Calculated properties

Crystal  Symmetry  Functional  Result
RaLa2F8  C2/m  r2SCAN  E_hull 13 meV/atom; atomization energy per atom 5.86 eV atom⁻¹; mass density 6.01 g/cc; ΔE_f with SOC -4.375 eV atom⁻¹
AsMgNa  P4/nmm  r2SCAN  modulus of the magnesium nuclear quadrupole coupling e²Qq/h 1.71 MHz; highest Mg NQR frequency 0.514 MHz; main component V_zz of the EFG tensor at As 0.66 ×10²¹ V/m²; EFG asymmetry parameter η at the As site 0.00; modulus of the arsenic nuclear quadrupole coupling e²Qq/h 4.93 MHz; highest As NQR frequency 2.46 MHz
CaPd8  I4/mmm  r2SCAN  bandwidth of hyperbolic dispersion 0.00 eV; mean interband ε″ (800–2500 nm) 41
NNbPtTi2  P4/mmm  r2SCAN  formation enthalpy -1.14 eV atom⁻¹
Cl4K2Zn  Pnma  r²SCAN+rVV10 shifted to the HSE06 gap  E_onset (direct absorption, α = 1/μm) 6.04 eV; calculated E_onset − E_g 0.08 eV; E_onset (direct absorption, α = 10/μm) 6.77 eV; direct optical absorption coefficient α at λ = 589 nm 0.00 per μm; limiting efficiency of a 0.5-micrometre-thick solar cell based on the direct absorption spectrum 0.0 %
C6H15Cl3N3Sc  P21/m  r²SCAN+rVV10  average Bader charge of N -1.16 e; average Bader charge of H 0.06 e; average Bader charge of Sc 1.99 e; average Bader charge of C 0.46 e; average Bader charge of Cl -0.73 e
MgCo(OH)2Cl2  P3m1  r²SCAN+U+rVV10  average volume per atom 12.5 Å3/atom
Nb2Pd9Zn  P4/mmm  r2SCAN  perceptual lightness L* 84; CIELAB a* 1; b* (CIELAB color) 3; metric chroma C*_ab 3
S4SmTbTl2  P2/m  r²SCAN+rVV10  average volume per atom 26.4 Å3/atom
BaY4Zn5  P4/mmm  r2SCAN  elastic tensor component C11 82.7 GPa; elastic tensor component C12 36.3 GPa; elastic tensor component C13 39.7 GPa; elastic tensor component C33 84.6 GPa; elastic tensor component C44 34.9 GPa; elastic tensor component C66 43.3 GPa
Y4Au3In  P4/mmm  r2SCAN  D(E_F) 0.56 per eV per atom
K3(B12H12)Cl  R-3m  r2SCAN  electron mass m* in the basal (ab) plane 0.46 m₀; m_e* along c 0.51 m₀
Ca8Cu3In4N5  Immm  r2SCAN  number of 2p electrons per nitrogen atom in filled states 4.8; occupied N 2p band centre relative to E_F -2.94 eV
Al2Ba3Cu4  C2/m  r2SCAN  D(E_F) 0.62 per eV per atom
Cu4LaMg8  I4/mmm  r2SCAN  La-5d N(E_F) per eV per La atom 2.08; La-4f N(E_F) per eV per La atom 0.12; Cu-3d N(E_F) per eV per Cu atom 0.10
Cu2Li2S4U  C2/m  r2SCAN  main component V_zz of the EFG tensor at Li 0.179 ×10²¹ V/m²; EFG asymmetry parameter η at the Li site 0.15; modulus of the lithium nuclear quadrupole coupling e²Qq/h 0.174 MHz; highest Li NQR frequency 0.087 MHz; main component V_zz of the EFG tensor at Cu 0.37 ×10²¹ V/m²; EFG asymmetry parameter η at the Cu site 0.97